r2SCAN+rVV10 with HSE06 band edges gives P3̄m1 Pr₂O₃(0001)/R3̄m GeSb₂Te₄(0001) (remark: 4f levels left out) a VBO (film − the substrate) of -2.64 eV.
r2SCAN+rVV10 gives Pm-3n Nb3Sn(100) on Fm-3m YN(100) a shortest nearest-neighbor distance across the interface of 2.03 Å and an interface dipole of 0.98 eV.